First-principles data

Within DFT (r2SCAN), Mo4NbNi [#65] is found to have a Debye temperature from elastic wave velocities of 374.6 K.